[r2SCAN] Cd1 K1 O4 V1 (space group Cmcm): magnetic moment = 0.0 μB per atom
[r2SCAN] NaIn7As6Te2 (space group P-4m2): magnetic moment = 0.0 μB per atom
[r2SCAN] Bi2 C3 Hf4 (space group R-3m): magnetic moment = 0.0 μB per atom
[r2SCAN] Al1 O6 V1 Y2 (space group P21/c): magnetic moment = 0.0 μB per atom
[r²SCAN+rVV10] Br1 Cd2 H1 S2 (space group P21/m): magnetic moment = 0.0 μB per atom
[r²SCAN+rVV10] VPo2 (space group C2/m): magnetic moment = 0.0 μB per atom
[r2SCAN] Al3 Ba1 Li1 N4 (space group P-1): magnetic moment = 0.0 μB per atom
[r²SCAN+U+rVV10] Ti2O3 (space group C2/c) (remark: the magnetic order is undecided): magnetic moment = 0.0 μB per atom
[r2SCAN] Mo3 O8 Pb2 (space group R3m): magnetic moment = 0.0 μB per atom
[r2SCAN] C2 Co1 Lu1 (space group Amm2): magnetic moment = 0.0 μB per atom
[r2SCAN] ordered Ba0.8Sr0.2O2 (space group I4/m): magnetic moment = 0.0 μB per atom
[r2SCAN] Ba5 Ge4 S3 (space group P21/m): magnetic moment = 0.0 μB per atom
[r2SCAN] Ga23 Mg1 Ru8 (space group Cm): magnetic moment = 0.0 μB per atom
[r2SCAN] LiNdCo26Ni14InAl3B12 (space group R3m) (remark: 4f moments left out): magnetic moment = 0.7 μB per atom
[r2SCAN] SrNd2Ga2O7 (space group P42/mnm) (remark: 4f moments left out): magnetic moment = 0.0 μB per atom
[r2SCAN] ordered TaGa0.5Al0.5 (space group P4mm): magnetic moment = 0.0 μB per atom
[r2SCAN] Br4 Li2 Sr1 (space group Imma): magnetic moment = 0.0 μB per atom
[r2SCAN] Ir1 Ni2 Ta1 (space group I4/mmm): magnetic moment = 0.0 μB per atom
[r2SCAN] Cu2 La2 O6 Sr1 (space group I4/mmm): magnetic moment = 0.0 μB per atom
[r2SCAN] Hf1 In2 Pt5 (space group I4/mmm): magnetic moment = 0.0 μB per atom
[r²SCAN+rVV10] Au2 Ba1 Te2 (space group Fmmm): magnetic moment = 0.0 μB per atom
[r2SCAN] Al14 Mn12 Tl3 (space group P4/mmm): magnetic moment = 0.0 μB per atom
[r²SCAN+rVV10] O14 Pd1 Re2 Te1 Zn2 (space group P-31c): magnetic moment = 0.0 μB per atom
[r2SCAN] Ca1 Y1 Zn4 (space group Imm2): magnetic moment = 0.0 μB per atom